compound, symmetry, system, theory, remark, result
trigonal indium gallium aluminum antimonide InGaAlSb3, P3m1, +2% axial strain in the [1-100] direction, DFT (PBE), -, E_strain 2.207 meV atom⁻¹; uniaxial tensile stress (negative in compression) 1.218 GPa
antifluorite dimagnesium germanide, Fm-3m, external pressure of 1 GPa, PET-OMAD-S (machine-learned potential), -, V/N 21.0 Å^3/atom
tetragonal PtCuAl3 intermetallic, I4mm, lattice parameters set to NiCuAl3 values, DFT (PBEsol), -, average nearest-neighbor distance 2.547 Å; mean Pt-site bond distance (CN = 13) 2.717 Å
monoclinic In6P5As, Cm, +2% axial strain along [001] at fixed cross-section, DFT (PBEsol), doubtful: the gap is so narrow that the bands may be inverted, orientationally averaged effective hole mass (harmonic average) 0.066 m0
cubic spinel nickel cobalt oxide, -, -, DFT (PBEsol), -, E_f -1.03 eV atom⁻¹
Ti3Ta2Al11, P4mm, +3.6% uniaxial strain along [100], DFT (r2SCAN), -, D(E) averaged from about 0.4 eV below to about 0.4 eV above EF 0.390 states/eV per atom
rhombohedral Sb, R-3m, started as R-3m, r2SCAN+D3(BJ), doubtful: it includes the strain energy of another functional's geometry, E − E(Pm-3m) -28.14 meV atom⁻¹
rhombohedral GeBiSbSe4, R3m, -, hybrid DFT (HSE06), "doubtful: the step to a band edge, which was taken from another method's bands, may not hold here", calculated smallest valence-to-conduction band gap at the same k-point 0.498 eV